Q: What does ωB97M-V/SMD//B3LYP-D4 with no outer waters give for the dication [CrI(H2O)5]²⁺ in water (octahedral, quartet)?
A: The Wiberg index for the chromium–iodine bond is 0.68, the smallest Cr–O(water) Wiberg bond index (WBI) is 0.28 and the highest WBI among the Cr–H2O bonds is 0.35.